Computed values

When the gas-phase dissociation Sc(OH)(OiPr)2⁺ → Sc(OH)(OiPr)⁺ + OiPr is calculated with ωB97M-V//ωB97X-D3(BJ) (remark: not checked against measurements), the fragmentation energy at 0 K is 1.94 eV.

When Ti-substituted Hf0.25Zr0.75O2 with the tetragonal P42/nmc structure and an Ti cation fraction of 6.25% (stress-free, one quasi-random Zr23Hf7Ti2O64 cell) is calculated with r2SCAN+rVV10 (remark: not checked against measurements), the shortest edge length of the pseudo-cubic unit cell is 5.064 Å, the intermediate pseudocubic lattice constant is 5.064 Å and the length of the longest pseudocubic cell edge is 5.203 Å.

When the reactant complex of the gas-phase protolysis TaH2Cp2Cl + HCl → TaHCp2Cl2 + H2 (singlet) is calculated with ωB97X-D3(BJ), the interatomic distance for the H-H bond made in the reaction is 2.70 Å and the bond order (Mayer) of the H-H bond created by the reaction is 0.00.

When the reaction Si-C + CH3OH → Si-OCH3 + H-C of one molecule with one Si-C bond in non-crystalline SiBCN with 8 atom % H (represented by Si28B24N54C8H10) (at one 1.9 Å bond picked as typical, with the attacked Si bonded to 2 N and 2 C, and the leaving C to 2 B and 2 Si at angles of 95°, 115° and 130° to the bond) is calculated with r2SCAN on r2SCAN+rVV10 geometries (remark: not checked against measurements; the glass is a bond-switching model; other bonds change too; this glass's gap and easiest reactions may be those of defects), the reactant complex energy with respect to the isolated molecule and the empty glass is 1.11 eV.

We ran r2SCAN ΔSCF on an O atom (neighbours Zn at 1.97 Å (which has 3 O), Ga at 1.97 Å (5 O), Zn at 2.03 Å (4 O), In at 2.19 Å (6 O); 2.66 Å from the defect) at an O vacancy with one H 3.4 Å away (charge -1; as H on metal; the missing O was bonded to 1 Ga and 2 Zn; the metals nearest to the vacant site are Zn at 1.6 Å, Zn at 1.7 Å, Zn at 2.1 Å, Zn at 2.2 Å and Zn at 3.3 Å) in amorphous In-Ga-Zn-O (In:Ga:Zn = 1:1:4) (remark: not checked against measurements; a learned potential made the glass; it may ionize in a larger cell; metals trap two of the electrons, and in HSE06 such forms are almost never as stable as charge +1; includes a lasting rearrangement of the glass; without the cell's charged background, about 0.2 eV higher per unit of positive charge) and found that its O 1s core-level binding energy shift relative to the O average in the defect-free film is -0.18 eV.

We ran r2SCAN molecular dynamics on one impact of a neutral 25 eV H atom on pristine amorphous InGaZnO4 surface (incident along the normal, aimed at a point 0.1 Å from the highest In atom, on a line that passes 1.69 Å from O at the top and 0.10 Å from In 1.2 Å below the top, slab at 0 K, depths below the host's highest atom, negative above it) (remark: the pseudopotentials make the closest collision's repulsion too high; one trajectory, not a mean; a learned potential made the glass) and found that its slab kinetic energy at 5.4 fs is 0.80 eV, its slab kinetic energy at 6.4 fs is 0.87 eV, its slab kinetic energy at 7.3 fs is 0.87 eV, its slab kinetic energy at 8.2 fs is 0.85 eV and its slab kinetic energy at 49.1 fs is 0.43 eV.

When an O atom (bonded to 1 H at 0.98 Å and 2 Hf at 2.09 to 2.31 Å; bonded to the added H; 4.1 Å into the amorphous HfO2 from the interface) at an O vacancy with added 2 H (charge +4; 5.3 Å into the amorphous HfO2 from the interface) in a stack of amorphous HfO2 on amorphous InGaZnO4 is calculated with HSE06 ΔSCF (remark: atoms' shifts narrowly missed their lab check; one small model of the interface; includes a wider rearrangement of the stack; the passivant doesn't stay bonded at the defect), the ΔBE(O 1s) vs. the interior mean of defect-free amorphous HfO2 is 1.99 eV.

When vanadium substituting for gallium in zinc-blende GaSb in F-43m (in the growth that favours it most, with chemical potentials relative to the elements of -0.36 eV for V and -0.29 eV for Ga) is calculated with r2SCAN+rVV10 with HSE06 band edges (remark: an unsure finite-size correction; the defect may not keep this charge in a larger cell; not checked against measurements), the defect formation energy ΔH_D,q (q = -2, E_F = E_V) is 3.49 eV.

We ran r2SCAN on HSE06 geometries on a nitrogen–tantalum defect pair (N_{O}–Ta_{Hf}) in baddeleyite-type HfO2 (charge -1, spin 1/2, on the O site with 4 Hf at a mean 2.20 Å, about C1 symmetry, nucleus: Ta with 6 O at 2.05 to 2.24 Å and 1 N at 2.12 Å, part of the defect and with the most spin) and found that its ∫(ρ↑ − ρ↓) dV over the atom's Voronoi cell is 0.603 electrons.

We ran HISS on V_Ga close to the coherent Al0.25Ga0.75N/GaN(0001) heterointerface, Al0.25Ga0.75N strained to GaN (6.2 Å into the GaN from interface 1, the Ga face, (0001), of GaN against Al0.25Ga0.75N, at a site bonded to 4 N) (remark: one site in one model; a metastable level in HSE06; a broken-symmetry spin state; the same calculation in HSE06 missed its lab check) and found that its E_t − E_v (+1/0), GaN is 1.35 eV.

We ran LC-ωPBE-D3(BJ)/SMD//B3LYP-D4 on the aqueous cleavage of the Si-O bond of SiF3-OAl(OH)3⁻ (a cluster model of a silicate of Al) by acid hydrolysis with H3O⁺ (3 further explicit waters, etchant at 1 mol/L, associative path) (remark: this method missed its lab check; includes the metal's uptake of water; the metal may hold too few waters; forms with a further bridge, which can be much lower, were left out) and found that its ΔG_PC relative to isolated reactants (T = 25 °C) is 8.5 kJ mol⁻¹.

We ran DFT-r2SCAN on an H atom (of a hydroxyl; nearest O at 0.982 and 2.87 Å; its O has Zn at 1.98 Å (which has 4 O), Zn at 2.01 Å (4 O), Zn at 2.07 Å (4 O); H at 1.53 Å) at two interstitial H from a split H2 (charge 0; as one H on metal and a hydroxyl; the metals nearest to either H are Zn at 1.7 Å, Zn at 1.7 Å, Zn at 2.3 Å, Zn at 2.4 Å and Zn at 2.6 Å) in amorphous In-Zn mixed oxide with a molar In-to-Zn ratio of 1:5 (remark: such values missed their lab check, which had only other elements; a learned potential made the glass) and found that its ²H quadrupolar coupling constant (C_Q) is 0.248 MHz and its electric field gradient asymmetry parameter is 0.06.